Calculated properties

[r2SCAN] TaMoFe4 (F-43m), W substituting for Mo, 1 in 4: substitutional energy = 0.06 eV